Calculated properties

[transition-state theory on rev-vdW-DF2//r²SCAN+rVV10] amorphous HfO2 surface with an OH density of 6.7 nm⁻², reaction O-[C5H10F3Si]* + Hf(NMe2)4 → O-Hf(NMe2)3* + [C5H10F3Si]NMe2 (Hf(NMe2)4 = tetrakis(dimethylamido)hafnium) at a full inhibitor layer of (dimethylamino)dimethyl(3,3,3-trifluoropropyl)silane (bound by SiMe2(C2H4CF3)(NMe2) + H* → SiC5H10F3* + C2H7N; 1.7 per nm²), lateral cell area 1.19 nm², under 10 Pa of gas (remark: not checked against measurements; an unconfirmed saddle; one patch of a glass that a learned potential made; other bonds change too; with estimated vibrations): log10 of the rate constant of the reaction from the adsorbed state in s⁻¹ (250 °C) = -6.0